Computed values

* formation of the RhCl₂⁺/OH⁻ ion pair in electron collisions with free RhCl₂(OH) molecules: CCSD(T)//ωB97X-D3(BJ) (remark: not checked against measurements; some of this molecule's thresholds have a large triples correction; a ground state's spin is unsure) thermochemical threshold energy at 0 K 10.65 eV